Ni5SnP (P4/mmm) / r²SCAN / elastic constant C33: 281.2 GPa / elastic constant C44: 69.46 GPa / polycrystalline Poisson's ratio ν (Hill average): 0.343 / longitudinal acoustic velocity (polycrystalline average): 5.733 km s⁻¹ / shear sound speed (polycrystalline): 2.806 km s⁻¹ / Debye temperature from elastic wave velocities: 408.3 K
U2Fe3Al (P63/mmc) / SevenNet-0 (machine-learned potential) (remark: doubtful: it relaxed to a cell whose proportions differ from the given one's by over 8%) / elastic constant C44: 13.31 GPa / polycrystalline Poisson's ratio ν (Hill average): 0.401 / longitudinal acoustic velocity (polycrystalline average): 3.096 km s⁻¹ / shear sound speed (polycrystalline): 1.260 km s⁻¹ / Debye temperature from elastic wave velocities: 170.9 K
Rb3CoH6 (Fm-3m) / LDA / cell volume per atom: 14.1 Å3/atom
Al7Sb5As2 (R3m) / MACE-MPA-0 (machine-learned potential) / cell volume per atom: 27.9 Å3/atom